{"compound": "gaseous InCl3(NH3)⁻", "system": "doublet, anion of: amminetrichloroindium", "method": "ωB97X-D3(BJ)", "In-Cl distance (center to ligand) [Å]": 2.535, "In-N distance [Å]": 2.361, "smallest Cl-In-Cl angle [degrees]": 117, "largest Cl-In-Cl angle [degrees]": 118, "smallest Cl-In-N angle [degrees]": 80, "largest Cl-In-N angle [degrees]": 81}
{"compound": "free-standing (011) slab of polar orthorhombic (Pca21) HfO2 with 8 cation layers", "system": "polar axis [001], H2O-covered surfaces (2 H2O/37 Å² each)", "method": "r2SCAN+rVV10", "remark": "not checked against measurements", "mean bond length of O bound to 3 cations (at the polarization's positive face) [Å]": 2.11, "mean Bader charge of O bound to 3 cations (at the polarization's positive face) [e]": -1.31, "mean bond length of OH bound to 1 cation (at the polarization's positive face) [Å]": 2.07, "mean Bader charge of OH bound to 1 cation (at the polarization's positive face) [e]": -0.70, "mean bond length of OH bound to 2 cations (at the polarization's positive face) [Å]": 2.19, "mean Bader charge of OH bound to 2 cations (at the polarization's positive face) [e]": -0.71}
{"compound": "Ta(HF)(NH)F4 adsorbed on the nitrogen-terminated (10-11) face of epsilon-phase TaN", "method": "rev-vdW-DF2", "remark": "this method missed its lab check; a bond is so stretched that an adsorbate may be little more than its pieces; some starts fell apart, so it may be short-lived", "formation energy (against Ta(s), HF(g), NH3(g) and H2(g)) [eV]": -8.83}
{"compound": "a-SiO2 (4.1 OH/nm²)", "system": "bis(2,4-dimethylpentadienyl)ruthenium adsorbed on a full inhibitor layer of bis(dimethylamino)dimethylsilane (bound by SiMe2(NMe2)2 + H* → SiC4H12N* + C2H7N; 2.1 per nm²), lateral cell area: 1.45 nm²", "method": "transition-state theory on optB88-vdW//r2SCAN+rVV10", "remark": "not checked against measurements; one patch of a glass that a learned potential made; the slab has a lower form; with estimated vibrations", "Arrhenius activation energy of molecular desorption (250 °C) [eV]": 1.09, "log10 of the rate constant of molecular desorption in s⁻¹ (150 °C)": 5.9, "log10 of the rate constant of molecular desorption in s⁻¹ (250 °C)": 8.5, "log10 of the rate constant of molecular desorption in s⁻¹ (350 °C)": 10.1}
{"compound": "rutile SnO2", "space_group": "P42/mnm", "system": "B on Sn's site, with the pure elements as reservoirs", "method": "r2SCAN with HSE06 band edges + a polaron self-interaction correction", "remark": "not checked against measurements", "formation energy with Fermi level in mid gap [eV]": 3.18, "most stable charge with Fermi level in mid gap [e]": 0.00}
{"compound": "surface reaction Al(N(CH3)2)F(ads) → Al(N(CH3)2)(ads) + F(ads) on IrAl(110) with Al/Ir termination", "method": "optB88-vdW//rev-vdW-DF2", "remark": "the same calculation in rev-vdW-DF2 missed its lab check", "activation barrier from the adsorbed reactant [eV]": 1.27}
{"compound": "diamond cubic Si", "system": "Au_Si, charge 0, spin 1/2, about C1 symmetry, nucleus: Si with 3 Si at 2.33 to 2.36 Å and 1 Au at 2.44 Å, with the most spin", "method": "r2SCAN on HSE06 geometries", "remark": "not the lowest state that a search found; the ground state is unsure", "net spin on the atom (in its Voronoi cell) [electrons]": 0.201}
{"compound": "Mo(110) (clean)", "system": "band of the twist of NH2 bonded to two Mo (one mode per cell) at the reacting site after the step NH3 → NH2* + H* (NH3 dissociates at a bond to H), lateral cell size 1.1 nm²", "method": "r2SCAN+rVV10", "remark": "not checked against measurements; the product may have lower forms", "infrared intensity (per cell, field normal to the surface) [km/mol]": 0.0}